DFT results

Q: What does HSE give for a neutral Sn vacancy (site 4 of 4) in Sn4GeSi9 in Cm (42-atom cell) (remark: doubtful: a label or description may not fit the structure that was computed)?
A: The electronic density of states near the Fermi level (within about 0.4 eV) is 0.113 states/eV per atom.

Task: estimate the optB88-vdW result for a neutral Al vacancy (next to 5 Ni and 3 Ru) in RuNi2Al3 in P-3m1 (36-atom cell).
Answer: electronic density of states near the Fermi level (within about 0.4 eV) 0.491 states/eV per atom

Q: What does GGA-PBEsol give for a neutral Ni vacancy (site 3 of 3) in WNi7 in P-6m2 (24-atom cell) (remark: doubtful: the average over energy may be far from the value at the Fermi level itself, and can even change the other way)?
A: The electronic density of states near the Fermi level (within about 0.4 eV) is 1.301 states/eV per atom.

Q: What does GGA-PBEsol give for a Co-on-Ni substitution (site 2 of 2) in Pd5Ni3 in P4/mmm (8.33% Co)?
A: The electronic density of states near the Fermi level (within about 0.4 eV) is 1.446 states/eV per atom, the DOS spin polarization near EF is -52.55 %, the total spin moment ms of the cell is 16.53 μ_B and the maximum local spin moment is 2.077 μ_B.

Q: What does GGA-PBEsol give for an In-on-Zn substitution (next to 1 Pd and 9 Zn) in LaPdZn11 in P-1 (1 in 22)?
A: The electronic density of states near the Fermi level (within about 0.4 eV) is 0.319 states/eV per atom.

Task: estimate the r2SCAN+D3(BJ) result for MgScSe2 in P-3m1.
Answer: electronic density of states near the Fermi level (within about 0.4 eV) 0.342 states/eV per atom

Q: What does r²SCAN give for Br substituting for S (next to 1 Hf and 2 Zr) in a sheet of HfZrTaS6 (1 in 18) (remark: doubtful: the cells may differ in a second way, such as a distortion that only some of them made, so their differences needn't come from the stated change)?
A: The electronic density of states near the Fermi level (within about 0.4 eV) is 0.356 states/eV per atom.

Task: estimate the N12 result for a Sb-on-Sn substitution in La3Pd2NiSn3 in P31m (1 in 9).
Answer: electronic density of states near the Fermi level (within about 0.4 eV) 0.528 states/eV per atom